Simulation summary

HSE06 run on (10-10)-oriented PdNiIn3 surface in P-3m1, no. 164, 3.8 Å film (remark: doubtful) finished: electronic density of states near the Fermi level (within about 0.2 eV) = 0.571 states/eV per atom